DFT results

transition-state theory on HSE06-D3(BJ)//r2SCAN+rVV10 with a ωB97M-V cluster correction run on slab of Si(110) whose top-layer atoms are each capped with one H, etch step (*Si)(*SiH)2SiH + HBr(g) → (*Si)(*SiH)SiHBr + *SiH2 (HBr breaking the Si-Si chain bond), A_cell = 1.25 nm² (remark: r2SCAN+rVV10 missed its lab check on barriers) finished: log10 reaction rate (s⁻¹ per free site, from gas, 1 Torr, 25 °C) = -24.4, log10 reaction rate (s⁻¹ per free site, from gas, 1 Torr, 250 °C) = -12.6, log10 reaction rate (s⁻¹ per free site, from gas, 1 Torr, 600 °C) = -6.1, log10 of the elementary-step rate constant in s⁻¹ from the adsorbed state at T = 25 °C = -17.2
transition-state theory on HSE06-D3(BJ)//r2SCAN+rVV10 run on α-cristobalite SiO₂(101) with 4.9 single Si-OH groups per nm², reaction O-Hf(MeCp)2(OMe)* + O3 → O-Hf(MeCp)(OMe)(MeCpO3)* (oxidant's insertion; following O-H* + Hf(MeCp)2Me(OMe) → O-Hf(MeCp)2(OMe)* + CH4; the grafted Hf is bonded to one O of the surface), in-plane supercell area 1.63 nm² (remark: not checked against measurements; one determinant describes ozone poorly) finished: base-10 logarithm of the per-site rate (s⁻¹, per free site) of barrier crossing from the gas at 1 Torr and 100 °C = 2.1, base-10 logarithm of the per-site rate (s⁻¹, per free site) of barrier crossing from the gas at 1 Torr and 200 °C = 1.8, base-10 logarithm of the per-site rate (s⁻¹, per free site) of barrier crossing from the gas at 1 Torr and 300 °C = 1.7, base-10 logarithm of the per-site rate (s⁻¹, per free site) of barrier crossing from the gas at 1 Torr and 400 °C = 1.6, base-10 logarithm of the rate constant (s⁻¹) at 100 °C, with an intermediate as the initial state = 11.4, base-10 logarithm of the rate constant (s⁻¹) at 200 °C, with an intermediate as the initial state = 11.7
transition-state theory on r2SCAN+rVV10 run on clean Si₀.₅Ge₀.₅(001)-(2×1) at the in-plane lattice constant of Si (−2.0% strain), reaction AsH3(g) → AsH2* + H* (dissociative adsorption) at the two atoms of one dimer (bare Si and bare Si), in-plane supercell area 2.36 nm² (remark: this method missed its lab check on barriers; one random arrangement of the alloy) finished: base-10 logarithm of the per-site rate (s⁻¹, per free site) of barrier crossing from the gas at 1 Torr and 400 °C = 4.6, base-10 logarithm of the per-site rate (s⁻¹, per free site) of barrier crossing from the gas at 1 Torr and 600 °C = 4.1, base-10 logarithm of the per-site rate (s⁻¹, per free site) of barrier crossing from the gas at 1 Torr and 800 °C = 3.9, base-10 logarithm of the per-site rate (s⁻¹, per free site) of barrier crossing from the gas at 1 Torr and 1000 °C = 3.7, log10 k_ads→TS (k in s⁻¹) at 400 °C = 7.4, log10 k_ads→TS (k in s⁻¹) at 600 °C = 8.6
transition-state theory on RPBE//r2SCAN+rVV10 run on H-covered 4H-SiC(000-1), reaction AlCH3(g) + H* → AlH(CH3)* (insertion in a surface bond) at a surface C atom, 0.98 nm² cell (remark: not checked against measurements) finished: base-10 logarithm of the per-site rate (s⁻¹, per free site) of barrier crossing from the gas at 1 Torr and 1100 °C = -4.2, base-10 logarithm of the per-site rate (s⁻¹, per free site) of barrier crossing from the gas at 1 Torr and 1350 °C = -3.0, base-10 logarithm of the per-site rate (s⁻¹, per free site) of barrier crossing from the gas at 1 Torr and 1600 °C = -2.0